First-principles data

| crystal | symmetry | method | formation enthalpy [eV per atom] |
|---|---|---|---|
| trigonal ZnAg4TeO6 | P3_112 | HSE06 | -0.62 |
| monoclinic Pb2NaSbTe4 | C2/m | r2SCAN | -0.52 |
| cubic Zn3Te | Pm-3m | r2SCAN+rVV10 | 0.30 |
| rhombohedral Pb2BaAs2 | R-3m | r2SCAN+rVV10 | -0.70 |
| cubic GaPdCu2 | F-43m | PBE | -0.26 |
| A15 RhV3 | - | r2SCAN | -0.36 |
| ullmannite-type IrSbSe | - | r2SCAN+rVV10 | -0.55 |
| tetragonal InIr2La2 | P4/mbm | r2SCAN | -0.71 |
| orthorhombic SnCs2F4 | Fmm2 | r2SCAN | -2.72 |
| cubic GaRhGe | F-43m | PBEsol | -0.39 |
| triclinic Ca5Tl4Cs6Br20 | P1 | r2SCAN+rVV10 | -1.90 |
| LaYCF | P-3m1 | r2SCAN | -1.73 |
| monoclinic NiNaKP | P2_1/m | r2SCAN+rVV10 | -0.37 |
| tetragonal CrCa3N4 | P-42_1c | r2SCAN | -1.01 |
| Rb2KLuF6 | P21/c | r2SCAN+rVV10 | -3.60 |
| rhombohedral Ti2PTe2 | R-3m | optB86b-vdW | -0.95 |
| cubic AlRe2Ti | Fm-3m | BEEF-vdW | -0.18 |
| trigonal Zn3AsCl3 | P-3m1 | r2SCAN+rVV10 | -0.94 |
| orthorhombic Sn2BaO5 | Cmmm | HSE06 | -1.93 |
| hexagonal Pd4NiLa3 | P-6 | r2SCAN | -0.74 |
| LuAgTe2 | P2/m | r2SCAN+rVV10 | -0.96 |
| rhombohedral Hg2Ba2As | R-3m | r2SCAN | -0.91 |
| MgAl | Pm-3m | r2SCAN | 0.08 |
| orthorhombic OsScB2 | Pnma | r2SCAN | -0.74 |